DFT results

PtZr2S3Te3 (Cm) | HISS | calculated minimum direct band gap 0.790 eV
Br6 Pb1 Rb1 Tl1 (P312) | DD-r²SCANH | calculated minimum direct band gap 3.579 eV